DFT results

YAl3O6 (space group R-3) by GGA-PBEsol => calculated direct gap Eg,dir 4.989 eV
RbYMo2O6 (space group P4/mmm) by GGA-PBEsol (remark: doubtful: it includes the strain energy of another functional's geometry) => ΔEf -2.3 eV/atom
GeF2 (space group P212121), +1.5% uniaxial strain along [001] by GGA-PBE => hole conductivity effective mass (directional harmonic mean) 2.443 mₑ
CoRuAl2 (space group P4/mmm), +3% uniaxial strain along [001], other dimensions held by MACE-MPA-0 (machine-learned potential) => softest optical mode frequency at q = 0 (negative if unstable) 153.2 cm^-1
FeCoNi2 (space group Cmmm) by EAM (force field) => incompressibility 164 GPa
LiFeVO4 (space group Cmcm) by PBE+U => unit cell dimension a 5.859 Å, b-axis length 8.676 Å, c 6.345 Å
HfZr4N5 (space group R-3m), +3% [0001] uniaxial strain by optB88-vdW (remark: doubtful) => strain energy Es 10.22 meV atom⁻¹
MoSSe (space group P-3m1) by r2SCANh (remark: doubtful: it includes the strain energy of another functional's geometry) => ΔE vs. P3m1 order 2.196 meV atom⁻¹
MnBiS3 (space group C2/m) by rev-vdW-DF2 => average electron effective mass 0.57 mₑ
AlGaAs2 (space group Cm) by r2SCAN+D3(BJ) => calculated band gap 1.6 eV
CoTiNi2Ge4 (space group Pm), +3% biaxial strain in the (100) plane by GGA-PBEsol => unit cell dimension a 5.240 Å, b-axis length 3.690 Å, c 5.907 Å, density ρ 7.481 g/cm^3, average distance from each atom to its closest neighbor 2.386 Å, minimum first-shell distance around Co 2.349 Å
As3AlB2N6 (space group Amm2) by vdW-DF (remark: doubtful: it includes the strain energy of another functional's geometry) => ΔEf 0.1 eV/atom